{"compound": "Cu self-adatom at a close-packed step on Cu(100), Mn impurities filling alternate edge positions", "method": "PBEsol", "remark": "the same calculation in r2SCAN+rVV10 missed its lab check on barriers; the added element's arrangement is assumed", "hop barrier on the terrace at the top of the step [eV]": 0.643, "E_a for hopping along the step foot [eV]": 0.412, "E_hop for descent over the step (from the upper edge) [eV]": 0.827, "step-edge (Ehrlich–Schwoebel) barrier for interlayer hopping, descent saddle minus terrace saddle [eV]": 0.189, "downhill exchange barrier at the step, from the upper edge [eV]": 0.501, "Ehrlich–Schwöbel barrier via atomic exchange (saddle-point energy at the step minus that on the terrace) [eV]": -0.137}
{"compound": "single Rh adatom at an Ti-substituted A-type step of Rh(111), with every second edge atom replaced by Ti", "method": "PBEsol", "remark": "the same calculation in r2SCAN+rVV10 missed its lab check on barriers; the added element's arrangement is assumed", "hop barrier on the terrace at the top of the step [eV]": 0.238, "E_a for hopping along the step foot [eV]": 0.852, "E_hop for descent over the step (from the upper edge) [eV]": 0.866, "step-edge (Ehrlich–Schwoebel) barrier for interlayer hopping, descent saddle minus terrace saddle [eV]": 0.050, "downhill exchange barrier at the step, from the upper edge [eV]": 0.029, "Ehrlich–Schwöbel barrier via atomic exchange (saddle-point energy at the step minus that on the terrace) [eV]": -0.787}